First-principles data

Si(100) 2×1 with both atoms of every dimer bearing one F, etch step (*Ge)2(*GeF)SiF → the surface without it + SiF2(g) (SiF2 leaving, with its neighbour's F; Ge in place of three of the site's Si neighbours), 1.18 nm² supercell by rev-vdW-DF2//r²SCAN+rVV10 (remark: r2SCAN+rVV10 missed its lab check on barriers; for the first to leave a perfect terrace; the products lie above the transition state; the saddle covers only part of the step) => activation barrier 2.09 eV, overall barrier (largest rise from any state to a later one, desorption included) 2.30 eV
OH-terminated amorphous SiO2 (4.1 OH nm⁻²), reaction C2H2N3* + H2O → triazole + OH* at a full inhibitor layer of 1,2,4-triazole (bound by triazole + OH* → C2H2N3* + H2O; 3.4 per nm²), surface cell area 1.45 nm² by optB88-vdW//r²SCAN+rVV10 (remark: r2SCAN+rVV10 missed its lab check on layers' densities and losses; one patch of a glass that a learned potential made; the slab has a lower form) => activation barrier (from the adsorbed state) 0.29 eV, transition-state energy (relative to the separated reactants) -0.33 eV, reaction energy (from the separated reactants to the adsorbed products) -1.03 eV, reaction energy (from the separated reactants to the separated products) -0.26 eV, desorption energy of the gaseous product 0.77 eV